Calculated properties

formula, symmetry, case, theory, remark, result
Pt2Ti9C8, "R-3m, rhombohedral", (0001) facet, RPBE, "on (0001), next to Pt", dissociative adsorption barrier of gas-phase H2 (RPBE) 0.67 eV; RPBE transition-state energy for H2 dissociation 0.67 eV
Ca9Sb2B3O9As, "P6_3/mmc, hexagonal", -, DFT-r2SCAN, -, average volume per atom 17.8 Å3/atom
Ga3Ni3Ge, "R-3m, rhombohedral", "(0001) facet, non-spin-polarized", DFT-r2SCAN, -, surface energy per unit area 0.53 J/m2
Ti2FeCsO6, "Immm, orthorhombic", -, r2SCAN+U, -, E_form -2.73 eV per atom
zinc silicate, "I-42d, tetragonal", "(110) facet, atoms: as cut, against: CdTe", DFT-r2SCAN, -, "ionization potential (semilocal DFT) 8.52 eV; E_vac − E_CBM (semilocal DFT) 5.13 eV; conduction band offset relative to CdTe (semilocal DFT) -0.79 eV; hole injection barrier from CdTe without a hybrid functional 3.01 eV; barrier height min(Φ_e, Φ_h) from CdTe at the semi-local DFT level -0.79 eV"
wurtzite boron phosphide, "P6_3mc, hexagonal", (21-30) facet, r2SCAN+rVV10, -, surface energy per unit area 1.94 J/m2
LaYO2, P4mm, -, DFT-r2SCAN, -, average surface energy γ_avg of the Wulff particle 0.72 J/m2; flatness of the Wulff construction 1.22; equilibrium crystal shape (ECS) elongation 1; energy of formation for a particle 5 nanometres in size -2.968 eV per atom
IrMnHf2, "Fm-3m, cubic", compare: mixture, DFT (LDA), -, LDA equilibrium volume 15.67 Å3/atom; E_f (LDA) -0.603 eV per atom
Ti2HfO6, "P-31m, trigonal", -, DFT-r2SCAN, -, E_form -3.45 eV per atom
Fe4CaO7, "P-3, trigonal", -, r2SCAN+U, -, magnetic moment 0.14 μ_B/atom
WTi2MgPb4O12, "Pmm2, orthorhombic", -, DFT-HSE06, -, calculated VBM–CBM gap 3.30 eV
B2S2O9, "C2, monoclinic", -, r2SCAN+rVV10, -, crystal density 2.81 g/cm³; ΔE vs. competing phases -56 meV per atom; cohesive energy 5.20 eV per atom
InBS3, "R-3c, rhombohedral", -, DFT-HSE06, -, calculated VBM–CBM gap 1.52 eV
CaPt2Al2, I4/mmm, (105) surface, DFT-r2SCAN, -, surface energy per unit area 1.29 J/m2
L11 CuNi, -, (02-21) facet, DFT-r2SCAN, -, work function Φ 4.69 eV
TaLaSr2O6, "Pc, monoclinic", -, DFT-r2SCAN, -, bulk modulus K 126 GPa
TiAlAcSrO6, "P4/nmm, tetragonal", -, DFT-r2SCAN, -, E_form -3.55 eV per atom
Ti8CuN4S8, "R-3m, rhombohedral", -, DFT-r2SCAN, -, crystal density 4.19 g/cm³; ΔE vs. competing phases 88 meV per atom; cohesive energy 5.54 eV per atom; electronic DOS g(E_F) 0.33 per eV per atom
perovskite YGaO3, Pnma, -, DFT-r2SCAN, -, G-modulus 94 GPa; modulus of elasticity 244 GPa
HfCaTeO6, "Pna2_1, orthorhombic", -, DFT-r2SCAN, -, average volume per atom 12.7 Å3/atom
Pt2NiSi6, "Immm, orthorhombic", -, DFT-r2SCAN, -, E_form -0.39 eV per atom
Cr5Al4Se12, "P2/m, monoclinic", -, r2SCAN+U+rVV10, the magnetic order is undecided, magnetic moment 0.86 μ_B/atom
LuGeSe3, "P2_1/c, monoclinic", (101) facet, r2SCAN+D4, may be polar, surface energy per unit area 0.25 J/m2
AlSr3LiSb2Se2, "P2/m, monoclinic", -, DFT-r2SCAN, -, ε_∞ (r2SCAN) 6.87